DFT results

Formula; Symmetry; System; Method; Remark; Calculated Eg [eV]; observed
Sn₄SF₆; R3, No. 146; -; DFT-HSE06; -; 3.2; -
HfV2O7; Pa-3; -; DFT-HSE06; -; 4.1; -
LiTl5Ag4S10; Pc; -; DFT-HSE06; -; 0.8; -
Zn₆La₁₂CsGe₅AsO₁₃; P2/m, No. 10; -; DFT-HSE06; -; 0.1; -
Al16O23; C2; -; DFT-HSE06; -; 5.5; -
Pr7In3O2; Cmmm; -; DFT-r2SCAN; 4f levels left out; 0.0; -
In2Ga8As9P; P1; -; DFT-HSE06; -; 1.3; -
Ga₅Bi₃O₁₂; C2/c, No. 15; -; DFT-HSE06; -; 3.3; -
LiY2CuSe4; P2/m; -; DD-r2SCANH with spin-orbit coupling; -; 2.1; -
Cu₃Li₃P₂Se₈; I-43m, No. 217; -; r2SCAN+rVV10; -; 0.0; -
In₁₄MnGeTe₈Se₁₆; P1, No. 1; -; r2SCAN+rVV10; -; 1.1; -
AlB12C6N10; Amm2; -; DFT-HSE06; -; 1.4; -
Bi₂Sb₂F₁₅; P1, No. 1; -; HSEsol; -; 5.2; -
Zn₃MgTeS₃; P3m1, No. 156; -; r2SCAN+rVV10; -; 0.8; -
TaTbNd₂N₄; C2/c, No. 15; -; DFT-PBEsol; 4f levels left out; 0.0; -
Ti₉O₂N₈; R-3m, No. 166; -; DFT-PBEsol; -; 0.0; -
MoTeSe; P-6m2; -; DFT-HSE06; -; 0.8; -
GaKTe₂; I4/mcm, No. 140; -; r2SCAN+rVV10; -; 0.9; -
MgPdWO6; P312; -; DD-RSH-CAM with spin-orbit coupling; -; 3.9; -
Al₃BeSiAs₅; P2, No. 3; -; DFT-HSE06; -; 0.9; -
AgInSnSe2S2; Imma; -; G0W0 with spin-orbit coupling; -; 1.1; -
CaBi2Se4; R-3m; -; HSE06 with spin-orbit coupling; -; 0.6; -
Sn₂Al₂Ca₃SiO₁₂; I4₁/acd, No. 142; ISPIN = 1; DFT-r2SCAN; -; 4.5; -
B2 CsI; -; -; r2SCAN+rVV10; -; 4.5; band gap 6.2 eV